First-principles data

* Ru(CO)2 adsorbed on Ru/Si-terminated CsCl-type RuSi(110) precovered with 8.2 SiCl per nm², 0.97 nm² cell: rev-vdW-DF2 (remark: the surface itself rearranges; the layer rearranges into a higher form than its reference, and a lower one may exist; the layer has a lower arrangement that the search missed; the search may have missed a lower arrangement of the layer; the layer is metastable) shortest bond from adsorbate Ru to surface Si 2.45 Å, shortest bond from adsorbate Ru to surface Ru 2.79 Å, shortest bond from adsorbate C to surface Ru 2.09 Å, longest Ru-C bond length within the adsorbate 2.01 Å, longest C-O bond length within the adsorbate 1.18 Å